First-principles data

With r²SCAN, we obtain for a neutral Hf monovacancy (V(Hf)) (site 1 of 3) in Hf5CuZn4 (space group P4/mmm) (cell size N_atoms = 40) a density of states within about 0.4 eV of the Fermi level of 0.762 states/eV per atom.
Calculations on ZrTe2 (space group C2/m) with HSE06+D3(BJ) yield a density of states within about 0.4 eV of the Fermi level of 0.205 states/eV per atom.
Calculations on a neutral Ne interstitial (Ne(i)) in IrZnIn2 (space group P63/mmc) (cell size N_atoms = 32) with BEEF-vdW yield a density of states within about 0.4 eV of the Fermi level of 0.238 states/eV per atom.
Calculations on a Ni dopant on a Rh site (Ni(Rh)) (site 1 of 2) in Rh3Co7 (space group P-6m2) (doped with 16.7% nickel) with HISS (remark: doubtful: the cells may be in different spin or electronic states, so their differences needn't come from the stated change) yield a density of states within about 0.4 eV of the Fermi level of 0.284 states/eV per atom, a spin polarisation near the Fermi level of -15.23 %, a net spin moment of the cell of 30.05 μB and a largest spin moment on one atom of 2.250 μB.
Calculations on Bi substituting for Nb (site 1 of 3) in Nb6CN5 (space group P-6m2) (1 in 24) with PBEsol yield a density of states within about 0.4 eV of the Fermi level of 0.297 states/eV per atom.
With PBEsol, we obtain for a substitutional Pb impurity (Pb(Fe)) in Fe (space group I4/mmm) (substitution level 1/36) (remark: doubtful: the cells may be in different spin or electronic states, so their differences needn't come from the stated change) a density of states within about 0.4 eV of the Fermi level of 1.393 states/eV per atom, a net spin moment of the cell of 13.84 μB and a largest spin moment on one atom of 1.587 μB.
Calculations on Ni2AgAl3 (space group P4/mmm) with HSE06 yield a density of states within about 0.4 eV of the Fermi level of 0.253 states/eV per atom.
Calculations on Cd substituting for Al in Zr2InAl (space group P4/mmm) (1 in 8) with v2-sregTM yield a density of states within about 0.4 eV of the Fermi level of 0.680 states/eV per atom.
Calculations on a neutral vanadium monovacancy (v(V)) (12-fold site) in Ti5V8 (space group R-3m) (cell size N_atoms = 52) with LDA yield a density of states within about 0.4 eV of the Fermi level of 1.476 states/eV per atom.
With HSEsol, we obtain for Pd3Cu5 (space group Cmmm) a density of states within about 0.4 eV of the Fermi level of 0.252 states/eV per atom.
With PBEsol, we obtain for ZrNbAlC (space group P-6m2) a density of states within about 0.4 eV of the Fermi level of 0.384 states/eV per atom.
Calculations on N substituting for C (site 5 of 7) in Ti3TaNb3C7 (space group R3m) (4.76% N) with HSE06 yield a density of states within about 0.4 eV of the Fermi level of 0.237 states/eV per atom.